Compound, Symmetry, Theory, Atomic volume [Å3/atom]
trigonal ZnScPS, "P3m1, trigonal", r2SCAN, 19
CsMn4NCl6, Pm, r2SCAN+U+rVV10, 25